DFT results

compound	symmetry	case	experiment	functional	remark	result
Hg3SeTe2	P-3m1, no. 164	-	-	AM05	doubtful	N(E) within ~0.2 eV of E_F 0.487 states/eV per atom
GeZrO4	P-4m2, no. 115	-	-	r2SCAN	-	effective mass of electrons 0.28 m_e
Mg3Na2P2S	P4/mmm, no. 123	-	-	r2SCAN	-	density ρ 2.340 g/cc; average distance from each atom to its closest neighbor 2.617 angstrom; unit-cell parameter a 3.858 angstrom; unit-cell edge length c 10.15 angstrom; mean distance between the sodium site and the 12 closest atoms 2.978 angstrom
IrAl7	C2/m	at 3 GPa	-	PBEsol	-	unit-cell parameter a 9.573 angstrom; unit-cell parameter b 5.515 angstrom; unit-cell edge length c 4.748 angstrom; density ρ 5.355 g/cc; average distance from each atom to its closest neighbor 2.698 angstrom; mean distance between the iridium site and the 12 closest atoms 2.738 angstrom
1T-WTe2	-	-	-	rVV10	-	V/N 27 A^3/atom
Ca2SrTi3O9 (calcium strontium titanium oxide)	Amm2, no. 38	-	-	r2SCAN	-	heat of formation -3.5 eV per atom
TaVS5 (tantalum vanadium sulfide)	I4mm, no. 107	-	-	PBE	-	V/N 32 A^3/atom
ordered ZnSe0.5Te0.5	P3m1, no. 156	-	-	Stillinger-Weber (force field)	-	bulk modulus K 78 GPa
BaHfH6 (barium hafnium hydride)	R-3m, no. 166	-	-	PBE	-	unit-cell parameter a 3.604 angstrom; unit-cell edge length c 19.65 angstrom; density ρ 7.253 g/cc; average distance from each atom to its closest neighbor 2.041 angstrom; min. Hf–1NN distance 1.963 angstrom; maximum distance from Hf to its first-shell neighbors 2.180 angstrom
CaCoCO2	P4/mmm, no. 123	-	-	CHGNet 0.3.0 (machine-learned potential)	-	elastic stiffness c44 25.30 GPa; VRH Poisson's ratio 0.347; aggregate compressional wave velocity V_P 6.871 km s⁻¹; polycrystalline shear wave velocity 3.328 km s⁻¹; Debye temperature derived from elastic moduli 507.0 K
Ag2TaNbO6 (silver tantalum niobium oxide)	R-3, no. 148	-	-	optB88-vdW	-	effective mass of electrons 0.46 m_e
zincblende TiC	-	-	-	optB88-vdW	doubtful	hole effective mass (harmonic mean over directions) 1.024 m_e
SnSe2 (tin selenide)	-	isolated sheet	-	RPBE	-	electron affinity 5.2 eV
ordered Sn0.25Ge0.75	Cm, no. 8	applied [001]–[100] shear of +4.5%	-	PBE+SOC	-	N(E) within ~0.4 eV of E_F 0.105 states/eV per atom
ordered Cd0.5Hg0.5S	R3m, no. 160	-	-	r2SCAN+D4	without LO-TO splitting	highest optical phonon frequency at Γ 295 1/cm
BiCoS3 (bismuth cobalt sulfide)	P4mm, no. 99	+2% uniaxial strain parallel to [001]	-	PET-OMat-S (machine-learned potential)	doubtful: it relaxed to a cell whose proportions differ from the given one's by over 8%	strain-induced change in total energy 0.839 meV atom⁻¹; σ (uniaxial, tension positive) 0.642 GPa
Sr2TaSnO6 (strontium tantalum tin oxide)	P4/mmm, no. 123	-	-	optB88-vdW	-	theoretical E_gap 0.0 eV
Ga2Al4PAs5	P3m1, no. 156	-	-	SCAN	-	effective mass of electrons 0.12 m_e
TiO2 (titanium oxide)	Pnma, no. 62	+1% (010) biaxial strain	unstrained TiO2 (phase not stated): density 4.24 g/cm³ (ceramic, true density)	PBE	-	unit-cell parameter a 6.040 angstrom; unit-cell parameter b 3.743 angstrom; unit-cell edge length c 9.156 angstrom; density ρ 2.563 g/cc; average distance from each atom to its closest neighbor 1.847 angstrom; min. Ti–1NN distance 1.796 angstrom
cubic CsPbBr3	-	-	-	PBEsol	-	effective mass of electrons 0.19 m_e
Pb3Se2Te	C2/m, no. 12	-	-	LDA	-	min. Te–1NN distance 3.135 angstrom; maximum distance from Te to its first-shell neighbors 3.162 angstrom
Cd2HgZnS4 (cadmium mercury zinc sulfide)	P3m1, no. 156	P3m1-ordered, unlike-pair fraction 10%	-	HSE06@PBE	-	theoretical E_gap 1.3 eV
Bi4NiGa7O18 (bismuth nickel gallium oxide)	P2, no. 3	-	-	r2SCAN	-	net magnetic moment μ 0.0 μB/atom
SiGe	P63/mmc	-	-	PBEsol	-	N(E) within ~0.2 eV of E_F 0.370 states/eV per atom; average Fermi velocity 11.30 10⁵ m/s